| Compound | Symmetry | Method | Result |
|---|---|---|---|
| C4H7N3O4S | #14 | r2SCAN+rVV10 | N 2p orbital occupancy per atom 3.7; centroid of the occupied N 2p PDOS (E_VBM = 0) -5.14 eV; S 3p orbital occupancy per atom 1.3; centroid of the occupied S 3p PDOS (E_VBM = 0) -6.41 eV |
| minyulite (KAl2(PO4)2F·4H2O) | - | r2SCAN+rVV10 | K 3p orbital occupancy per atom 6.0; centroid of the occupied K 3p PDOS (E_VBM = 0) -10.86 eV; Al 3p orbital occupancy per atom 0.7; centroid of the occupied Al 3p PDOS (E_VBM = 0) -5.16 eV; H 1s orbital occupancy per atom 0.4; centroid of the occupied H 1s PDOS (E_VBM = 0) -7.11 eV |
| Zr3RhGa3Ge2 | P-62m | DFT (r2SCAN) | Zr 4d orbital occupancy per atom 3.1; band center ε_4d − E_F of occupied Zr states -2.61 eV; Rh 4d orbital occupancy per atom 8.3; band center ε_4d − E_F of occupied Rh states -3.40 eV; Ga 4s orbital occupancy per atom 1.0; band center ε_4s − E_F of occupied Ga states -7.75 eV |
| tetragonal Pt2MnGa | - | DFT (r2SCAN) | Pt 5d orbital occupancy per atom 9.0; band center ε_5d − E_F of occupied Pt states -4.04 eV; Mn 3d orbital occupancy per atom 5.5; band center ε_3d − E_F of occupied Mn states -3.21 eV; Ga 4s orbital occupancy per atom 1.2; band center ε_4s − E_F of occupied Ga states -7.78 eV |
| Cs3Yb(SO4)3 | #9 | DFT (r2SCAN) | Cs 5p orbital occupancy per atom 6.0; centroid of the occupied Cs 5p PDOS (E_VBM = 0) -5.88 eV; Yb 5d orbital occupancy per atom 1.2; centroid of the occupied Yb 5d PDOS (E_VBM = 0) -4.33 eV; Yb 4f orbital occupancy per atom 13; centroid of the occupied Yb 4f PDOS (E_VBM = 0) -1.26 eV |
| SrZnOSe | Pnma | DFT (r2SCAN) | Zn 3d orbital occupancy per atom 9.9; centroid of the occupied Zn 3d PDOS (E_VBM = 0) -5.50 eV; O 2p orbital occupancy per atom 5.4; centroid of the occupied O 2p PDOS (E_VBM = 0) -2.25 eV; Se 4p orbital occupancy per atom 5.3; centroid of the occupied Se 4p PDOS (E_VBM = 0) -1.50 eV |
| C8H16N2O3 | #2 | r2SCAN+rVV10 | N 2p orbital occupancy per atom 3.7; centroid of the occupied N 2p PDOS (E_VBM = 0) -4.86 eV |
| ScNbCo | #12 | DFT (r2SCAN) | Sc 3d orbital occupancy per atom 1.8; band center ε_3d − E_F of occupied Sc states -1.78 eV; Nb 4d orbital occupancy per atom 4.5; band center ε_4d − E_F of occupied Nb states -2.19 eV; Co 3d orbital occupancy per atom 7.9; band center ε_3d − E_F of occupied Co states -2.12 eV |
| Sc2Ag4Zn3 | #69 | DFT (r2SCAN) | Sc 3d orbital occupancy per atom 2.0; band center ε_3d − E_F of occupied Sc states -1.62 eV; Ag 4d orbital occupancy per atom 9.8; band center ε_4d − E_F of occupied Ag states -5.12 eV; Zn 3d orbital occupancy per atom 10; band center ε_3d − E_F of occupied Zn states -7.50 eV |
| TaRhP | #62 | DFT (r2SCAN) | Ta 5d orbital occupancy per atom 4.1; band center ε_5d − E_F of occupied Ta states -3.49 eV; Rh 4d orbital occupancy per atom 8.2; band center ε_4d − E_F of occupied Rh states -3.99 eV; P 3p orbital occupancy per atom 3.5; band center ε_3p − E_F of occupied P states -6.12 eV |
| GdScBr6 | #5 | r2SCAN+rVV10 | Gd 5d orbital occupancy per atom 1.7; Gd 4f orbital occupancy per atom 7.1; centroid of the occupied Gd 4f PDOS (E_VBM = 0) -3.76 eV; Sc 3d orbital occupancy per atom 1.5; Br 4p orbital occupancy per atom 5.4; centroid of the occupied Br 4p PDOS (E_VBM = 0) -1.44 eV |
| Ca2SnBi5 | #65 | r2SCAN+rVV10 | Bi 6p orbital occupancy per atom 3.5; band center ε_6p − E_F of occupied Bi states -2.71 eV |
| HfCoGa | #189 | DFT (r2SCAN) | Hf 5d orbital occupancy per atom 3.1; band center ε_5d − E_F of occupied Hf states -2.44 eV; Co 3d orbital occupancy per atom 7.9; band center ε_3d − E_F of occupied Co states -1.86 eV; Ga 4s orbital occupancy per atom 1.1; band center ε_4s − E_F of occupied Ga states -7.00 eV |
| Hf5Sn3O | P63/mcm | DFT (r2SCAN) | Hf 5d orbital occupancy per atom 3.1; band center ε_5d − E_F of occupied Hf states -2.55 eV; Sn 5s orbital occupancy per atom 1.2; band center ε_5s − E_F of occupied Sn states -8.59 eV; Sn 5p orbital occupancy per atom 3.0; band center ε_5p − E_F of occupied Sn states -3.42 eV |
| Sc6RhSn2 | P-62m | DFT (r2SCAN) | Sc 3d orbital occupancy per atom 1.8; band center ε_3d − E_F of occupied Sc states -1.54 eV; Rh 4d orbital occupancy per atom 8.4; band center ε_4d − E_F of occupied Rh states -2.88 eV; Sn 5s orbital occupancy per atom 1.4; band center ε_5s − E_F of occupied Sn states -7.79 eV |
| YRhIn | Pnma | DFT (r2SCAN) | Y 4d orbital occupancy per atom 1.9; band center ε_4d − E_F of occupied Y states -2.29 eV; Rh 4d orbital occupancy per atom 8.5; band center ε_4d − E_F of occupied Rh states -2.26 eV; In 5s orbital occupancy per atom 1.1; band center ε_5s − E_F of occupied In states -6.15 eV |
| Cs2Mo3O9(TeO3) | #173 | DFT (r2SCAN) | Cs 5p orbital occupancy per atom 6.0; centroid of the occupied Cs 5p PDOS (E_VBM = 0) -5.93 eV; Mo 4d orbital occupancy per atom 3.4; centroid of the occupied Mo 4d PDOS (E_VBM = 0) -3.94 eV; Te 5s orbital occupancy per atom 1.3; centroid of the occupied Te 5s PDOS (E_VBM = 0) -7.32 eV |
| LaBiF6 | Amm2 | DFT (r2SCAN) | La 5d orbital occupancy per atom 0.9; centroid of the occupied La 5d PDOS (E_VBM = 0) -2.91 eV; La 4f orbital occupancy per atom 0.2; centroid of the occupied La 4f PDOS (E_VBM = 0) -2.12 eV; Bi 6s orbital occupancy per atom 1.9; centroid of the occupied Bi 6s PDOS (E_VBM = 0) -6.83 eV |
| K2PdTe3O12 | #166 | DFT (r2SCAN) | K 3p orbital occupancy per atom 6.0; centroid of the occupied K 3p PDOS (E_VBM = 0) -11.81 eV; Pd 4d orbital occupancy per atom 7.8; centroid of the occupied Pd 4d PDOS (E_VBM = 0) -3.67 eV; Te 5s orbital occupancy per atom 0.7; centroid of the occupied Te 5s PDOS (E_VBM = 0) -10.25 eV |
| La2IrO6 | #14 | DFT (r2SCAN) | O 2p orbital occupancy per atom 4.7; centroid of the occupied O 2p PDOS (E_VBM = 0) -2.59 eV |
| Mn2CrTaO6 | #146 | r2SCAN+U | Mn 3d orbital occupancy per atom 5.2; centroid of the occupied Mn 3d PDOS (E_VBM = 0) -2.29 eV; Cr 3d orbital occupancy per atom 4.1; centroid of the occupied Cr 3d PDOS (E_VBM = 0) -2.42 eV; Ta 5d orbital occupancy per atom 2.4; centroid of the occupied Ta 5d PDOS (E_VBM = 0) -5.02 eV |
| Eu5Ta4O15 | #164 | DFT (r2SCAN) | Eu 5d orbital occupancy per atom 0.8; band center ε_5d − E_F of occupied Eu states -6.05 eV; Eu 4f orbital occupancy per atom 6.8; band center ε_4f − E_F of occupied Eu states -0.21 eV; Ta 5d orbital occupancy per atom 2.4; band center ε_5d − E_F of occupied Ta states -7.14 eV |
| Ba2CaTaO6 | #12 | DFT (r2SCAN) | Ba 5p orbital occupancy per atom 5.9; band center ε_5p − E_F of occupied Ba states -10.61 eV; Ta 5d orbital occupancy per atom 2.4; band center ε_5d − E_F of occupied Ta states -3.05 eV; O 2p orbital occupancy per atom 5.1; band center ε_2p − E_F of occupied O states -1.60 eV |
| Ba2CuHfS5 | #36 | r2SCAN+rVV10 | Ba 5p orbital occupancy per atom 6.0; band center ε_5p − E_F of occupied Ba states -12.16 eV; Cu 3d orbital occupancy per atom 9.5; band center ε_3d − E_F of occupied Cu states -2.30 eV; Hf 5d orbital occupancy per atom 2.6; S 3p orbital occupancy per atom 5.0 |